DFT results

Formula	Symmetry	Case	Functional	Remark	Result	measured
Eu2H3Cl	P-3m1	+0.8% isotropic strain within the (0001) plane	hybrid DFT (HSE06)	-	computed electronic band gap 1.31 eV	-
Cd2Zn2Se3Te	C2	+1% biaxial strain in the (001) plane	DFT-LDA	-	computed electronic band gap 0.40 eV	-
ZrMnGe	P-62m	-	mBEEF	-	average DOS within approximately ±0.2 eV of the Fermi level 0.400 states/eV per atom; near-EF spin polarization 22.64 %; largest local magnetic moment (spin contribution) 3.358 μ_B	-
Ga2ZnCuSc4	R-3m	-	PET-OMat-S (machine-learned potential)	without LO-TO splitting	highest Γ-point phonon frequency 230 cm^-1	-
CdHgSe2	R3m	-	hybrid DFT (HSE06)	-	computed electronic band gap 0.51 eV	-
AlTiO3	Pnma	+4.5% isotropic strain within the (001) plane	DFT (PBEsol)	-	reflectivity R(λ = 589 nm) 13.71 %; real part of the complex refractive index at 589 nm 2.078; imaginary part of the refractive index at 589 nm 0.400; real part of the complex refractive index at 193 nm 2.334; imaginary part of the refractive index at 193 nm 1.377	-
CuBS2	P21	ε_[001] = +0.75%, uniaxial	hybrid DFT (HSE06)	-	lattice parameter a 3.931 Å; length of lattice vector b 4.788 Å; c-axis length 6.943 Å; ρ 3.530 g/cm3; mean nearest-neighbour distance 1.924 Å; shortest Cu–X distance (X in the first shell) 2.298 Å	-
Co5Pd	P-3m1	-	WC	-	net magnetic moment μ 1.45 Bohr magnetons per atom	-
ScFeSb	P63mc	no spin	DFT (PBEsol)	-	average DOS within approximately ±0.4 eV of the Fermi level 1.062 states/eV per atom; ΔE relative to the FM-initialized calculation 66.76 meV per Fe atom	-
Ti2S3Se	C2/m	-	rev-vdW-DF2	-	ρ 3.854 g/cm3; mean nearest-neighbour distance 2.426 Å; lattice parameter a 12.98 Å; length of lattice vector b 3.412 Å; c-axis length 11.84 Å; angle β between the conventional lattice vectors a and c 117.0 degrees	-
B5P2As2Sb	R3m	-	PET-OMAD-S (machine-learned potential)	without LO-TO splitting	highest Γ-point phonon frequency 775 cm^-1	-
CuMgRbTe2	I-4m2	-	PET-OMAD-S (machine-learned potential)	-	volume 28.9 Å^3/atom	-
TiO2	P6222	-	GW (G0W0 from r2SCAN)	-	computed direct band gap 5.935 eV	TiO2 (anatase, I41/amd): smallest direct gap 3.5 eV
CdPbSe2	P3m1	-	HSE06@PBE	-	computed direct band gap 2.200 eV	-
C18H8N4O2	C2/m	under an applied pressure of 2 GPa	vdW-DF3-opt2	-	hole conductivity effective mass (directional harmonic mean) 1.664 m_e	-
AlMn5Ti6	Immm	-	DFT (PBEsol)	-	lattice parameter a 4.180 Å; length of lattice vector b 5.989 Å; c-axis length 12.60 Å; ρ 6.204 g/cm3; mean nearest-neighbour distance 2.540 Å	-